Within CCSD(T)//ωB97X-D3(BJ), dissociative electron capture by gaseous SnOI to give SnO + I⁻ (remark: not checked against measurements) is found to have a 0 K thermochemical limit for the reaction of -2.43 eV.